DFT results

Q: What does PBEsol on HSE06 geometries give for an O vacancy (charge 0; 0.9 Å into the amorphous Al2O3 from the interface; nearest its centre are Al at 1.9 Å, Zr at 2.3 Å and O at 2.4 Å) in a stack of amorphous ZrO₂/amorphous Al₂O₃ heterostructure (remark: atoms' shifts narrowly missed their lab check; one small model of the interface; includes a wider rearrangement of the stack)?
A: The initial-state contribution to the defect-induced Al 2p binding-energy shift of an atom 1.9 Å from the defect's center is -0.39 eV, the initial-state contribution to the defect-induced Zr 3d binding-energy shift of an atom 2.3 Å from the defect's center is -0.20 eV, the initial-state contribution to the defect-induced O 1s binding-energy shift of an atom 2.4 Å from the defect's center is 0.45 eV, the defect-induced initial-state O 1s binding-energy shift for one atom 2.8 Å from the defect center (lower-valued of 2 site types at that distance) is -0.14 eV, the defect-induced initial-state O 1s binding-energy shift for one atom 2.8 Å from the defect center (higher-valued of 2 site types at that distance) is -0.08 eV and the initial-state contribution to the defect-induced Al 2p binding-energy shift of an atom 2.8 Å from the defect's center is 0.06 eV.